Calculated properties

| Crystal | Space group | System | Functional | Remark | Result |
|---|---|---|---|---|---|
| dizinc stannate | P4122, No. 91 | P substituting for Sn (P_Sn) | HSE06 hybrid DFT | - | nearest-neighbor P-O distance (charge state +1) 1.70 Å; off-center displacement of P (charge state +1) 0.04 Å |
| paratellurite (tellurium(IV) oxide) | - | P substituting for O (P_O) | r2SCAN meta-GGA | this charge state isn't settled | nearest-neighbor P-O distance (charge state +3) 1.51 Å; off-center displacement of P (charge state +3) 1.92 Å; nearest-neighbor P-O distance (charge state +1) 1.51 Å; off-center displacement of P (charge state +1) 1.83 Å |